Calculated properties

compound  space group  system  functional  remark  result
Li2CaOSe  P4/mmm  -  DFT-HSE06  -  E_f -1.98 eV per atom
BaHfAs2O8  P-3  -  DFT-HSE06  -  E_f -2.35 eV per atom
Rb2ZrCl2I4  C2/m  -  r2SCAN+D3(BJ)-ATM+SOC  doubtful: it includes the strain energy of another functional's geometry  E_f -1.85 eV per atom
YRhC2  Amm2  +1% uniaxial strain along [010]  OFR2  doubtful  Fermi-surface average of v_F 3.498 10⁵ m/s
TaNbSi2C4  P3m1  -4.5% biaxial strain in the (10-10) plane, other dimensions held  DFT (LDA)  -  strain energy per atom 86.25 meV/atom; average in-plane stress (tensile positive) -28.10 GPa
VTl2F4  I4/mmm  biaxial ε_∥ = +2.4%, (001) plane  DFT-PBEsol  -  lowest zone-center optical phonon frequency (negative if imaginary) 31.06 cm⁻¹
Pb6CdSe7  I4/mmm  -  DFT (LDA)  -  calculated energy band gap 0.43 eV
Sc3AsS2Se4  Cm  -  rVV10  -  E_f -1.40 eV per atom